Calculated properties

Task: estimate the r²SCAN+rVV10 result for AlGa₂Te₃ [No. 12].
Answer: bulk modulus 23 GPa

Task: estimate the r2SCAN result for Y₅AsS₄ [No. 71].
Answer: bulk modulus 95 GPa

Q: What does r2SCAN give for Zr₃O [No. 182]?
A: The bulk modulus is 141 GPa.

Q: What does r2SCAN give for MnV₆Ge [No. 123]?
A: The bulk modulus is 153 GPa.

Task: estimate the r2SCAN result for Ta₂Te₂S [No. 11].
Answer: bulk modulus 68 GPa

Q: What does r2SCAN give for Gd₃AsO₇ [No. 62]?
A: The bulk modulus is 143 GPa.

Q: What does r2SCAN give for Sc7In3N2 [I4/mmm]?
A: The bulk modulus is 92 GPa.

Task: estimate the r²SCAN+U result for FeVSbO6 [P42nm].
Answer: bulk modulus 226 GPa

Task: estimate the r2SCAN result for Mg4Te3Se [P-4m2].
Answer: bulk modulus 40 GPa

Task: estimate the PBEsol result for Na5Ca2 [R-3m].
Answer: bulk modulus 10 GPa

Task: estimate the PBEsol result for TiMgDy₂O₆ [No. 14].
Answer: bulk modulus 177 GPa

Task: estimate the r2SCAN result for Ti₂SiAs₃ [No. 115].
Answer: bulk modulus 127 GPa

Q: What does r2SCAN give for zinc-blende GeC [F-43m]?
A: The bulk modulus is 190 GPa.

Task: estimate the PBEsol result for Ba6Bi3O [Cmc21].
Answer: bulk modulus 22 GPa

Q: What does r²SCAN+rVV10 give for PtLi [No. 187]?
A: The bulk modulus is 130 GPa.

Q: What does r²SCAN+U give for SnHfO₄ [No. 13]?
A: The bulk modulus is 198 GPa.